Within CCSD(T)//ωB97X-D3(BJ), the gas-phase silylation ZrF4 + SiH4 → Zr(SiH3)F3 + HF (remark: not checked against measurements) is found to have an enthalpy of reaction at 298 K of 223.8 kJ/mol.
the gas-phase reaction SiHCl3 + HF → SiFCl3 + H2 was studied in r2SCAN-D4//PBE0-D3(BJ), where its reaction enthalpy at 298 K equals -133.1 kJ/mol.